Simulation summary

## Ca5SnTe6 (C2/m), (101) surface, ending in Ca2Te2 (out of Ca5SnTe6) over Ca5SnTe6 and, on the other side, ending in Ca3SnTe4 (out of Ca5SnTe6) over Ca5SnTe6
r2SCAN+rVV10 results
mean surface energy: 0.65 J/m²
mean tensile surface stress averaged over directions: 0.4 N/m

## Ga2O3 (C2/m), As migration by the interstitial mechanism, β-phase, charge +5
HSE06 results
remark: r2SCAN's barrier changed by +0.31 eV from the smaller supercell to the larger, so it may not be converged in the cell's size; In r2SCAN a form with the displaced host atom further from the guest, or the host further rearranged, lies up to 0.4 eV below the lowest compact form
migration barrier (along [0 0 1]): 1.37 eV

## Cd3TeS2 (Fdd2), Te-on-Cd antisite defect (TeCd), 16b (0.02, 0.08, 0.51)
r2SCAN+rVV10 with HSE06 band edges results
emission width at 300 K (hole capture at charge 0): 0.30 eV

## CsPb(CO3)F (P-6m2), (10-10) surface, ending in PbF over O, from the bulk band edges
r2SCAN results
ionization energy: 6.13 eV

## MgHgZn2Se4 (I-42m), Li on Zn's site
r2SCAN+rVV10 with HSE06 band edges results
remark: further charges may be stable
unpaired electrons (charge 0): 1
unpaired electrons (charge -1): 0.00

## ZnSiAs1.781P0.219 (I-42d), random-alloy phase
r2SCAN results
mean nearest neighbour distances (Zn–As): 2.45 Å
mean nearest neighbour distances (Zn–P): 2.38 Å
mean nearest neighbour distances (Si–As): 2.36 Å
mean nearest neighbour distances (Si–P): 2.28 Å

## K2AuP (Cmcm), Ba atom occupying a K lattice site (BaK)
HSE06 results
transition level above valence band (+1/0): 1.46 eV
transition level below conduction band (+1/0): 0.04 eV

## sodium metathioborate (R-3c), B-on-S antisite defect (BS), Wyck. 18e, frac. coords [0.88, 0, 0.25]
r2SCAN with HSE06 band edges results
unpaired electrons (charge +2): 1
unpaired electrons (charge +1): 0.00
unpaired electrons (charge 0): 1
unpaired electrons (charge -1): 0.00
unpaired electrons (charge -2): 1